{"compound": "alpha-quartz SiO2", "space_group": "P3221", "system": "N on O's site next to interstitial Cu, charge +2, spin 1, about C1 symmetry, nucleus: O with 2 Si at 1.66 to 1.67 Å and 1 Cu at 2.21 Å, 3.33 Å from the atom with the most spin", "method": "hybrid DFT (HSE06)", "¹⁷O HFC principal value Aii (lowest in magnitude) [MHz]": -10.5, "¹⁷O principal hyperfine coupling constant (middle by magnitude) [MHz]": -10.6, "¹⁷O principal hyperfine coupling constant (largest in magnitude) [MHz]": -25.2, "core-polarization contribution to the ¹⁷O isotropic hyperfine coupling constant [MHz]": 3.54}
{"compound": "ferroelectric orthorhombic HfO₂", "system": "C_{O} center, charge +3, spin 1/2, on the O site with 4 Hf at a mean 2.18 Å, about C1 symmetry, nucleus: O with 1 C at 1.39 Å and 3 Hf at 2.18 to 2.32 Å, 1.39 Å from the atom with the most spin", "method": "hybrid DFT (HSE06)", "remark": "the electron may be partly the host's own", "¹⁷O HFC principal value Aii (lowest in magnitude) [MHz]": 1.68, "¹⁷O principal hyperfine coupling constant (middle by magnitude) [MHz]": 3.89, "¹⁷O principal hyperfine coupling constant (largest in magnitude) [MHz]": -41.0, "core-polarization contribution to the ¹⁷O isotropic hyperfine coupling constant [MHz]": 10.3}